r²SCAN+rVV10 run on rhombohedral lanthanum aluminate (10-14)/orthorhombic neodymium gallate (100) junction finished: work of separation = 3.71 J m⁻², shortest nearest-neighbor distance across the interface = 1.91 Å, interface dipole barrier = -0.447 eV
r²SCAN+rVV10 run on α-Ti3AlC2(0001)/cubic gallium nitride (111)A junction (remark: this method failed a lab check: work of separation) finished: work of separation = 4.75 J m⁻²
r²SCAN+rVV10 run on Fd-3m ZnGa2O4(110) on F-43m SiC(110) finished: work of separation = 2.36 J m⁻², shortest nearest-neighbor distance across the interface = 1.65 Å, interface dipole barrier = 0.198 eV
r²SCAN+rVV10 with HSE06 band edges run on cubic sodium fluoride (100)/hexagonal beryllium oxide (11-20) finished: ΔE_v (NaF relative to BeO) = -2.93 eV, ΔE_c (NaF relative to BeO) = -3.68 eV
r²SCAN+rVV10 run on tetragonal CdZnTe2(112) [zincblende (110)]/orthorhombic iron diselenide (101) junction finished: work of separation = 0.208 J m⁻², shortest nearest-neighbor distance across the interface = 2.88 Å, interface dipole barrier = 0.0852 eV
DFT-r2SCAN run on Sb3Ta on top of hafnium oxide (remark: a learned potential made the glass) finished: vacuum work function of the separated metal slab = 4.45 eV, ideal work of separation with unrelaxed surfaces = 0.386 J m⁻²
r²SCAN+rVV10 run on Fm-3m Ag(110) on Fm-3m PbF2(111), fit 2 finished: shortest nearest-neighbor distance across the interface = 2.46 Å, interface dipole barrier = 0.395 eV
r²SCAN+rVV10 run on rhombohedral indium monoselenide (0001)/rhombohedral aluminum fluoride (01-12) junction finished: work of separation = 0.188 J m⁻², shortest nearest-neighbor distance across the interface = 2.97 Å, interface dipole barrier = -0.159 eV
r²SCAN+rVV10 with HSE06 band edges run on hexagonal silicon nitride (0001)/cubic gallium phosphide (111)A, fit 2 finished: ΔE_v (Si3N4 relative to GaP) = -0.407 eV, ΔE_c (Si3N4 relative to GaP) = 3.17 eV
PET-OMat, in a cluster expansion on structures that the potential relaxed and DFT didn't run on DyScRu4Si2C2 (space group Amm2), pair: Dy Sc finished: cluster-expansion ordering energy based on a machine-learned interatomic potential = 1 meV atom⁻¹
r²SCAN+rVV10 run on cubic titanium carbide (100)/cubic barium stannate (100) junction finished: shortest nearest-neighbor distance across the interface = 2.22 Å, interface dipole barrier = 0.649 eV
r²SCAN with hybrid band edges run on Sc0.8Hf0.2O1.6 gate dielectric on 4H-SiC (remark: a learned potential made the glass) finished: hole injection barrier = 2.29 eV